First-principles data

Calculations on nitrogen vacancy (V_N) in the vicinity of the SiO₂/GaN(1-100) interface (1.8 Å from the interface 2 plane, in GaN, coordinated to 4 Ga) with HSE06 hybrid DFT (remark: one site in one model; one charge is only metastable; not converged with the cell's size; this method missed its lab check) yield a defect transition level (-1/-2) above E_V of GaN of 4.80 eV, an E_CBM(GaN) − ε(-1/-2) of -1.59 eV, a Fermi level above the amorphous SiO₂ VBM at which charge states -1 and -2 have equal formation energy of 6.07 eV, a trap level (-1/-2) below E_C of a-SiO₂ of 1.40 eV, a defect transition level (-2/-3) above E_V of GaN of 4.50 eV and an E_CBM(GaN) − ε(-2/-3) of -1.29 eV.